- MgZnCl4 (space group P-4m2), -2% uniaxial strain along [110]: r2SCAN+D3(BJ) CBM effective mass 0.45 mₑ
- monoclinic ordered Sc0.75Ga0.25N (space group C2/m): revPBE CBM effective mass 0.33 mₑ
- monoclinic Ge2ZnO3 (space group C2/m): WC CBM effective mass 0.96 mₑ
- cubic rubidium cadmium trifluoride (RbCdF3) (space group Pm-3m), at the lattice parameters of CsCdF3: PBE+D4 CBM effective mass 0.43 mₑ
- tetragonal BST50 (BaSrTi2O6) (space group I4mm), -1.2% biaxial strain parallel to (001): DFT-PBE CBM effective mass 0.62 mₑ
- hexagonal HfSiC2 (space group P6_3mc): DFT-PBEsol CBM effective mass 0.90 mₑ
- AlBN2 (space group Pmm2), at 4 GPa: r2SCAN+D3(BJ) CBM effective mass 0.46 mₑ
- rhombohedral PbBi2ZrO6 (space group R32), external pressure of 6 GPa: mBJ CBM effective mass 2.58 mₑ
- monoclinic LaHO2 (space group P2_1/m), -3% biaxial strain parallel to (001): DFT-r2SCAN CBM effective mass 0.60 mₑ
- orthorhombic ordered W0.75Mo0.25Se2 (space group Imm2), -1% biaxial strain parallel to (001): DFT (LDA) (remark: doubtful) CBM effective mass 0.47 mₑ
- chalcopyrite NaPN2 (space group I-42d): DFT-PBEsol CBM effective mass 0.88 mₑ
- orthorhombic ordered Sn2.25Ge0.75O4 (space group C222), at the lattice parameters of Sn9Pb3O16: DFT-PBEsol CBM effective mass 0.33 mₑ
- BaSrH4 (space group P4/mmm): TPSS CBM effective mass 0.53 mₑ
- trigonal MgCdZnS3 (space group P3m1): DFT-PBEsol CBM effective mass 0.24 mₑ
- tetragonal BaCaSn2O6 (space group P4/mmm): mBJ CBM effective mass 0.25 mₑ
- wurtzite lithium chloride: DFT-PBEsol CBM effective mass 0.51 mₑ
- orthorhombic Sn2ZrTiO6 (space group Pmm2), -1.5% uniaxial deformation along [010]: DFT-r2SCAN (remark: doubtful) CBM effective mass 1.50 mₑ
- tetragonal NaLaPb2O6 (space group I-42m): DFT-r2SCAN CBM effective mass 0.20 mₑ
- monoclinic ordered WSe0.25S1.75 (space group Cm), (100) plane strained biaxially by -3%, remaining dimensions unchanged: r2SCAN+D3(BJ) (remark: doubtful) CBM effective mass 0.44 mₑ
- trigonal WMo3S7Se (space group P3m1): r2SCAN+rVV10 CBM effective mass 0.64 mₑ
- tetragonal Ga2Al2PAs3 (space group P-4m2): optB88-vdW CBM effective mass 0.11 mₑ
- matlockite-type SrFBr (space group P4/nmm), -1% uniaxial deformation along [110]: DFT-r2SCAN CBM effective mass 0.52 mₑ
- baddeleyite (zirconium dioxide): AM05 CBM effective mass 1.41 mₑ
- KSn2Cl5 (space group I4/mcm), at 4 GPa: DFT-PBEsol CBM effective mass 0.41 mₑ